Task: estimate the LAK result for Al3B4N7 (R3m) (+1% axial strain along [11-20] at fixed cross-section).
Answer: theoretical lowest direct bandgap 5.102 eV

Q: What does r²SCAN give for Ca2Ir4ZnGa3 (P-4m2)?
A: The K_0 is 131 GPa.

Q: What does r²SCAN give for titanium chromium antimonide (Ti6CrSb2) (Amm2) (uniaxially strained by -1% along [001])?
A: The theoretical energy gap is 0.00 eV.

Q: What does PET-MAD-S 1.6 (machine-learned potential) give for potassium sodium zinc fluoride (K2NaZnF6) (I4/m) (remark: doubtful)?
A: The Voigt–Reuss–Hill shear modulus is 24.02 GPa, the polycrystalline Young's modulus (Hill) is 61.89 GPa, the C11 is 79.40 GPa, the C12 is 40.07 GPa, the C13 is 26.91 GPa and the C33 is 92.20 GPa.

Q: What does GGA-PBEsol give for KNi2IO6 (R3) (remark: not the ground state; without LO-TO splitting)?
A: The highest-frequency Γ mode without LO–TO splitting is 652 cm^-1.

Q: What does mBEEF give for TaCoRh6 (P4/mmm) (remark: doubtful: it includes the strain energy of another functional's geometry)?
A: The formation enthalpy is -0.30 eV/atom.

Task: estimate the SCAN result for SiGe3 (P3m1) (+1.5% biaxial strain in the (0001) plane).
Answer: strain energy 5.952 meV/atom and average in-plane normal stress (+ tensile, − compressive) 2.808 GPa

Task: estimate the v2-sregTM result for Co2S3 (cobalt(III) sulfide) (R-3c) (in the Mn2S3 lattice) (remark: doubtful: so small a gap may close between the k-points).
Answer: theoretical energy gap 0.10 eV

Q: What does MACE-MPA-0 (machine-learned potential) give for yttrium cobalt nickel arsenide (YCoNiAs2) (P4/nmm)?
A: The lowest zone-center optical phonon frequency (negative if imaginary) is 26.26 cm^-1.

Task: estimate the GGA-PBEsol result for Mo2WRu4Co intermetallic (C2/m) (at 5 gigapascals).
Answer: DOS near E_F (about ±0.2 eV) 0.851 states/eV per atom

Task: estimate the rev-vdW-DF2 result for CI4 (carbon tetraiodide) (I-42m) (uniaxially strained by +0.8% along [110]).
Answer: strain energy 0.068 meV/atom and applied uniaxial stress (σ > 0 for tension) 0.105 GPa

Task: estimate the LDA result for AuCl3 (P21/c) (+3% shear strain between [001] and [010]).
Answer: theoretical lowest direct bandgap 1.155 eV

Q: What does rev-vdW-DF2 give for indium gold aluminum germanide (In3AuAl3Ge2) (P-62m) (+1.2% biaxial strain parallel to (10-10))?
A: The DOS near E_F (about ±0.2 eV) is 0.393 states/eV per atom.

Task: estimate the PET-OMAD-S (machine-learned potential) result for magnesium lead tin sulfide (MgPb2Sn2S5) (R3m).
Answer: Voigt–Reuss–Hill shear modulus 29.51 GPa, polycrystalline Young's modulus (Hill) 75.89 GPa, C11 89.73 GPa, C12 34.87 GPa, C13 47.84 GPa and C33 92.95 GPa

Task: estimate the HSE result for AuSnBi intermetallic (I4mm).
Answer: DOS near E_F (about ±0.2 eV) 0.381 states/eV per atom

Task: estimate the TASK result for MnPtPdCu intermetallic (F-43m) (remark: not the ground state).
Answer: magnetization M 1.16 μ_B/atom